DFT results

We ran HISS on a neutral C monovacancy in Ti2GaC (R-3m) (28-atom cell) and found that its N(E) within ~0.4 eV of E_F is 0.329 states/eV per atom.
When Ga substituting for Ta in TaB2 (P-3m1) (1 in 18) is calculated with GGA-PBEsol, the N(E) within ~0.4 eV of E_F is 0.318 states/eV per atom.
We ran r²SCAN on a neutral Nb antisite on the W site in NbW (P4/nmm) (32-atom cell) and found that its N(E) within ~0.4 eV of E_F is 0.703 states/eV per atom.
When neutral H at an interstitial site in La2Pt4AuSn3 (P-4m2) (30-atom cell) is calculated with GGA-PBEsol, the N(E) within ~0.4 eV of E_F is 0.571 states/eV per atom.
When Ti4AuGaC2 (P-6m2) is calculated with r2SCAN+SOC (remark: doubtful: the average over energy may be far from the value at the Fermi level itself, and can even change the other way), the N(E) within ~0.4 eV of E_F is 0.535 states/eV per atom.
We ran GGA-PBEsol on a neutral Zn antisite on the Mg site (next to 7 Mg, 1 Y and 6 Zn) in Mg7YZn5 (Cm) (26-atom cell) and found that its N(E) within ~0.4 eV of E_F is 0.334 states/eV per atom.
When a C atom occupying a N lattice site (site 1 of 2) in HfNb4MoN6 (R3) (16.7% C) is calculated with r²SCAN, the N(E) within ~0.4 eV of E_F is 0.277 states/eV per atom.
When Mg3HfCo8 (P3m1) is calculated with N12, the N(E) within ~0.4 eV of E_F is 1.223 states/eV per atom, the spin polarisation in the vicinity of the Fermi level is -39.52 % and the maximum local spin moment is 1.134 μ_B.
When La3Ga4 (Immm) is calculated with BLYP, the N(E) within ~0.4 eV of E_F is 0.921 states/eV per atom.
When a Zn atom occupying a Pt lattice site in WRhPtNi (I-4m2) (1 in 8) is calculated with GGA-PBEsol, the N(E) within ~0.4 eV of E_F is 0.700 states/eV per atom.
We ran r²SCAN on Ca2FeIrO6 (C2/m) (remark: not the ground state; doubtful) and found that its N(E) within ~0.4 eV of E_F is 0.271 states/eV per atom and its spin polarisation in the vicinity of the Fermi level is -61.65 %.
We ran HSE on BaSrPdAg (F-43m) and found that its N(E) within ~0.4 eV of E_F is 0.471 states/eV per atom.
When ScPd2Ag (P4/mmm) is calculated with r2SCAN+D3(BJ) (remark: doubtful: the average over energy may be far from the value at the Fermi level itself, and can even change the other way), the N(E) within ~0.4 eV of E_F is 0.457 states/eV per atom.
When a neutral Fe monovacancy (site 2 of 4) in Ti3Fe8Pt (P3m1) (36-atom cell) is calculated with GGA-PBEsol (remark: doubtful), the N(E) within ~0.4 eV of E_F is 1.176 states/eV per atom, the spin polarisation in the vicinity of the Fermi level is -12.48 %, the net spin magnetic moment per cell is 27.22 μ_B and the maximum local spin moment is 1.737 μ_B.
We ran r²SCAN on a neutral C interstitial in Mg14YSn (Amm2) (32-atom cell) and found that its N(E) within ~0.4 eV of E_F is 0.391 states/eV per atom.
We ran GGA-PBEsol on a Pd atom occupying a Ru lattice site (14-fold site) in Ru2PtNiAl4 (P4mm) (1 in 8) (remark: doubtful) and found that its N(E) within ~0.4 eV of E_F is 0.383 states/eV per atom.
When Pt substituting for Rh in Y3RhZn2 (P4/mmm) (1 in 4) is calculated with TPSS, the N(E) within ~0.4 eV of E_F is 0.711 states/eV per atom.
When Pb substituting for Al (4-fold site) in CaPtAl4 (P21/m) (1 in 16) is calculated with GGA-PBEsol, the N(E) within ~0.4 eV of E_F is 0.310 states/eV per atom.
When a neutral Ge antisite on the Bi site in GeBi2Se4 (R-3m) (under +0.8% of biaxial strain in the (0001) plane (on the ordered crystal's own axes), 28-atom cell) is calculated with BEEF-vdW, the N(E) within ~0.4 eV of E_F is 0.421 states/eV per atom.
When Ru substituting for Nb (next to 2 Au and 12 Nb) in Nb3Au2 (I4/mmm) (1 in 15) is calculated with HSE, the N(E) within ~0.4 eV of E_F is 0.475 states/eV per atom.
When Ni substituting for Ir in LaTa2Ir2 (I4/mmm) (5.56% Ni) is calculated with HSEsol, the N(E) within ~0.4 eV of E_F is 0.496 states/eV per atom.
We ran optB88-vdW on a Sn atom occupying an Al lattice site in CoPtNi2Al4 (I4/mmm) (1 in 16) and found that its N(E) within ~0.4 eV of E_F is 0.516 states/eV per atom, its spin polarisation in the vicinity of the Fermi level is -11.15 %, its net spin magnetic moment per cell is 2.591 μ_B and its maximum local spin moment is 0.551 μ_B.
When an In atom occupying a Pd lattice site in Co3Pd2 (P6_3/mmc) (25% In) is calculated with DFT-LDA, the N(E) within ~0.4 eV of E_F is 1.129 states/eV per atom, the spin polarisation in the vicinity of the Fermi level is -63.03 %, the net spin magnetic moment per cell is 11.1 μ_B and the maximum local spin moment is 1.909 μ_B.
When a Si atom occupying a C lattice site in MgLa2CoC (P4/mmm) (1 in 6) is calculated with BEEF-vdW, the N(E) within ~0.4 eV of E_F is 0.757 states/eV per atom.
When a neutral Zr antisite on the Pt site (next to 6 Al and 3 Zr) in ZrPtAl (P-62c) (36-atom cell) is calculated with HSE (remark: doubtful: the average over energy may be far from the value at the Fermi level itself, and can even change the other way), the N(E) within ~0.4 eV of E_F is 0.375 states/eV per atom.
When Sc3Pd2In3 (P-62m) is calculated with GGA-PBEsol, the N(E) within ~0.4 eV of E_F is 0.583 states/eV per atom.
When a neutral Ge monovacancy (site 1 of 3) in SnGe3C2 (P3m1) (24-atom cell) is calculated with WC, the N(E) within ~0.4 eV of E_F is 0.217 states/eV per atom.
When AuCu4In (F-43m) is calculated with GGA-PBEsol, the N(E) within ~0.4 eV of E_F is 0.342 states/eV per atom.
We ran r²SCAN on a Zn atom occupying a Ga lattice site (5-fold site) in SrPtCuGa2 (P4/nmm) (12.5% Zn) and found that its N(E) within ~0.4 eV of E_F is 0.445 states/eV per atom.
We ran HSE on Ir3InAl2 (P4/mmm) (remark: doubtful) and found that its N(E) within ~0.4 eV of E_F is 0.190 states/eV per atom.
When a neutral S monovacancy (site 2 of 3) in TaSnS3Se (P3m1) (24-atom cell) is calculated with HISS+SOC (remark: doubtful), the N(E) within ~0.4 eV of E_F is 0.237 states/eV per atom.
We ran WC on Ni3AuBi8 (R-3) and found that its N(E) within ~0.4 eV of E_F is 0.504 states/eV per atom.